Calculated properties

formula & space group & case & method & remark & result \\
\hline
diamond (C) & - & Sb$_{C}$, q = +1, n$_{def}$ = 1 × 10²⁰ cm⁻³, no scattering by free carriers & HSE06 (partly with r2SCAN force constants) + T-matrix and Boltzmann transport & the same calculation in r2SCAN missed its lab check on dopants that give free carriers; from a small supercell, whose images affect the defect strongly & mean phonon scattering rate at 4 THz due solely to defect-induced IFC changes 0.18 ns⁻¹; mean phonon scattering rate at 6 THz due solely to defect-induced IFC changes 0.97 ns⁻¹; mean phonon scattering rate at 8 THz due solely to defect-induced IFC changes 3.5 ns⁻¹; mean phonon scattering rate at 12 THz due solely to defect-induced IFC changes 28 ns⁻¹; mean phonon scattering rate at 16 THz due solely to defect-induced IFC changes 160 ns⁻¹; mean phonon scattering rate at 24 THz due solely to defect-induced IFC changes 96 ns⁻¹ \\
3C-SiC & F-43m & Li on C's site, charge +3, Li relaxed off the site, like an interstitial beside a vacancy, no free-carrier scattering, 1e20 defects/cm³ & PBEsol (partly with r2SCAN force constants) + T-matrix and Boltzmann transport & the same calculation in r2SCAN missed its lab check on dopants that give free carriers; the defect's scattering is probably a little low; from a small supercell, whose images affect the defect strongly & mean phonon scattering rate at 2 THz due solely to defect-induced IFC changes 0.57 ns⁻¹; mean phonon scattering rate at 3 THz due solely to defect-induced IFC changes 4.5 ns⁻¹; mean phonon scattering rate at 4 THz due solely to defect-induced IFC changes 36 ns⁻¹; mean phonon scattering rate at 6 THz due solely to defect-induced IFC changes 200 ns⁻¹; mean phonon scattering rate at 8 THz due solely to defect-induced IFC changes 140 ns⁻¹; mean phonon scattering rate at 12 THz due solely to defect-induced IFC changes 130 ns⁻¹ \\
β-Ga2O3 & C2/m & As on Ga's site, octahedral Ga site, neutral, 1e20 defects/cm³ & r2SCAN + T-matrix and Boltzmann transport & this method missed its lab check & mean phonon scattering rate at 1.5 THz due solely to defect-induced IFC changes 0.82 ns⁻¹; mean phonon scattering rate at 2 THz due solely to defect-induced IFC changes 3.9 ns⁻¹; mean phonon scattering rate at 3 THz due solely to defect-induced IFC changes 33 ns⁻¹; mean phonon scattering rate at 4 THz due solely to defect-induced IFC changes 56 ns⁻¹; mean phonon scattering rate at 6 THz due solely to defect-induced IFC changes 53 ns⁻¹ \\
rhombohedral ZnInGaO$_{4}$ & R3m & Co$_{Ga}$, ordered supercell, q = 0, 2 unpaired spins, defect density 1e20 cm⁻³ & PBEsol (partly with r2SCAN force constants) + T-matrix and Boltzmann transport & the same calculation in r2SCAN missed its lab check; leaves out scattering by the defect's spin or reorientation; the real, disordered material conducts heat much less well & mean phonon scattering rate at 0.5 THz due solely to defect-induced IFC changes 0.0022 ns⁻¹; mean phonon scattering rate at 1 THz due solely to defect-induced IFC changes 0.029 ns⁻¹; mean phonon scattering rate at 1.5 THz due solely to defect-induced IFC changes 0.14 ns⁻¹; mean phonon scattering rate at 2 THz due solely to defect-induced IFC changes 0.43 ns⁻¹; mean phonon scattering rate at 3 THz due solely to defect-induced IFC changes 8.1 ns⁻¹; mean phonon scattering rate at 4 THz due solely to defect-induced IFC changes 8.0 ns⁻¹ \\